According to GGA-PBEsol, a neutral Zr vacancy (site 2 of 4) in HfZr4NbN6 (space group P3m1) (36-atom cell, from the pure elements) has a formation energy of 3.3 eV. At the r²SCAN level, the rhombohedral Mg<sub>4</sub>Au<sub>3</sub>In(10-10) surface (space group R-3m) (6.8 Å thin film) shows a nearest-neighbor distance averaged over all atoms of 2.732 angstrom, a film thickness (nucleus to nucleus) of 6.085 angstrom and a minimum distance between any two atoms of 2.644 angstrom. According to r²SCAN, Cu2CdHg3Ga2Se8 (space group C2) has an energy relative to the composition-weighted average of CuHg<sub>2</sub>GaSe<sub>4</sub> and CuCd<sub>2</sub>GaSe<sub>4</sub> in their I-42m forms of 0.601 meV/atom. According to SevenNet-l3i5 (machine-learned potential), an antimony atom occupying a tellurium lattice site (SbTe) (site 1 of 2) in trigonal Zn<sub>8</sub>S<sub>3</sub>Se<sub>3</sub>Te<sub>2</sub> (space group P3m1) (substituted fraction x = 1/6) has a substitution energy of 1.2 eV.